Calculated properties

According to r2SCAN+rVV10, initially bare NiSi(010), in the setting Pnma, whose b is the shortest axis, after adsorbing 14.2 Cl per nm² (1.13 nm² cell) (remark: a rebuilt layer, which a real surface needn't reach; from a provisional projection; the starting surface has a lower form) has an initial average ICOHP of the back bonds to nickel and silicon left intact by the modification, for surface silicon that binds 1 of the introduced chlorine atoms of -2.22 eV and a mean ICOHP of the unbroken Si–Ni and Si–Si backbonds after surface modification (surface Si bound to 1 of the added Cl atoms) of -2.10 eV.